Computed values

We ran optB88-vdW//rev-vdW-DF2 on the reaction O2* → 2 O* on Ir(111) precovered with 9.7 O per nm² (1.03 nm² cell) (remark: the same calculation in rev-vdW-DF2 missed its lab check on clean surfaces' barriers; the barrier may be too high, as the path starts above the reactants' lowest state; the layer rearranges into a higher form than its reference, and a lower one may exist; the search may have missed a lower arrangement of the layer; any barrier to entering the layer is left out) and found that its Ea,app (from the gas-phase reactant) is -0.12 eV.
When the reaction Ru(acac)3* → Ru(CH3C(O)CHC(CH2)O)(acac)2* + H* on Ru(0001) precovered with 12.6 Si per nm² (1.59 nm² cell, acac: acetylacetonate) is calculated with optB88-vdW//rev-vdW-DF2 (remark: the same calculation in rev-vdW-DF2 missed its lab check on clean surfaces' barriers; the layer has a lower arrangement that the search missed; the barrier may be far too high, as the path may not begin at the reactant's lowest pose; the surface itself rearranges; the layer rearranges into a lower form than its reference; the search may have missed a lower arrangement of the layer; only an estimate, as no saddle converged), the Ea,app (from the gas-phase reactant) is -0.62 eV.
We ran r²SCAN+rVV10//rev-vdW-DF2 on the loss of one H atom from adsorbed SiH4 to the Mo(110) surface, leaving SiH3* and H*, at an oxygen precoverage of 10.7 atoms per nm² (1.12 nm² surface supercell) (remark: the same calculation in rev-vdW-DF2 missed its lab check on clean surfaces' barriers; the layer has a lower arrangement that the search missed; any barrier to entering the layer is left out) and found that its Ea,app (from the gas-phase reactant) is -0.28 eV.
When the reaction Ru(dmbd)(CO)3* → Ru(dmbd)(CO)2* + CO* on Al-terminated RuAl(100) (dmbd: 2,3-dimethylbutadiene) is calculated with RPBE//rev-vdW-DF2, the Ea,app (from the gas-phase reactant) is 1.10 eV.
We ran RPBE//rev-vdW-DF2 on the dissociation of Al(acac)I2* into AlI2* and acac* on Al/Ni-terminated NiAl(110) (acac: acetylacetonate) (remark: the path may rise further; only an estimate, as no saddle converged; further bonds break past the saddle) and found that its Ea,app (from the gas-phase reactant) is 1.81 eV.
We ran optB88-vdW//rev-vdW-DF2 on the elementary step Al(C2H5)2Br* + * → Al(C2H5)2* + Br* on Al3Ti(110) with Al termination (remark: the same calculation in rev-vdW-DF2 missed its lab check; only an estimate, as no saddle converged; a reactant or product has no intact minimum) and found that its Ea,app (from the gas-phase reactant) is -1.38 eV.
We ran rev-vdW-DF2 on the reaction Si3H8* → SiH3SiH2SiH2* + H* on Mo/Si-terminated tetragonal MoSi2(110) (remark: this method missed its lab check; it probably has a faster way to split) and found that its Ea,app (from the gas-phase reactant) is -2.33 eV.
When the reaction Al(CH3)2Cl* → Al(CH3)Cl* + CH3* on Al-terminated θ-CuAl2(001) precovered with 21.9 Cu per nm² (1.46 nm² cell) is calculated with r²SCAN+rVV10//rev-vdW-DF2 (remark: the same calculation in rev-vdW-DF2 missed its lab check on clean surfaces' barriers; the layer has a lower arrangement that the search missed; the barrier may be too high, as the path starts above the reactants' lowest state; the surface itself rearranges; counts from the reactant's rearranged layer; the top may be too high, as its layer is in a higher form than the reactant's; the layer is metastable), the Ea,app (from the gas-phase reactant) is -1.86 eV and the change in transition-state energy from the clean surface, with both energies relative to the gas is -0.72 eV.